Computed values

| compound | space group | system | theory | remark | E_vac − E_VBM [eV] | measured |
|---|---|---|---|---|---|---|
| NiBr2 | R-3m | sheet, 1 layer | LDA | - | 5.98 | - |
| GeSi2(110) | C2/m, no. 12 | 11.1 Å film, hydrogen-capped | PBEsol | - | 4.75 | - |
| Bi3SbTe6 | - | V_Te^× center (site 1 of 6) in a sheet, 20-atom cell | PBEsol+D3 | - | 4.96 | - |
| Al5PAs4 | R3m | (11-20) surface, 4.0 Å film | PBEsol | - | 5.62 | - |
| bismuth indium bromide (BiInBr6) | - | 2D form, under +2.4% of biaxial strain in its plane | PBEsol | - | 7.18 | - |
| wurtzite GaSb(11-20) | P63mc, no. 186 | 4.4 Å film | revPBE | - | 5.01 | GaSb (F-43m): ionisation energy = 4.76 eV |
| chalcopyrite CdGeAs2(110) | - | 4.2 Å film | LDA | - | 5.39 | - |
| CuPt-ordered InP0.5As0.5(11-20) | - | 4.3 Å film | PBE | - | 5.24 | - |
| ordered Sn0.25Si0.75(11-20) | R3m, no. 160 | 8.1 Å film, hydrogen-capped | LDA | - | 4.81 | - |
| HfZrO4 | Pmmn | (100) surface, 3.6 Å film | PBEsol | - | 6.14 | - |
| PbSiAsSb | R3m, no. 160 | 2D form, 1 layer | rev-vdW-DF2 | doubtful | 4.94 | - |
| ordered PbSe0.5Te0.5(11-20) | R-3m, no. 166 | 4.4 Å film | PBE | - | 4.69 | - |
| Y2CSe | - | (11-20) film, about 7 Å thick (on the ordered crystal's own axes) | PBE | - | 3.31 | - |
| Ga2AlSbAs2(100) | I-4m2, no. 119 | 8.2 Å film | PBE | - | 4.76 | - |
| ordered In0.25Ga0.5Al0.25P(010) | Cm, no. 8 | 5.9 Å film | PBEsol | - | 5.63 | - |
| PdF2-type MgF2(001) | - | 7.4 Å film | PBEsol | - | 8.16 | - |